Simulation summary

Calculations on HfNbCrN3 in P3m1 with PBE yield a volume of 11 Å³/atom.